Within SevenNet-0 (machine-learned potential), pyrite-type PtSb2 ((001) biaxial strain, ε∥ = -2.25%, ε⊥ = 0) is found to have a total energy per atom referenced to zero strain of 18.24 meV per atom and a ⟨σ∥⟩ (tension positive) of -5.829 GPa.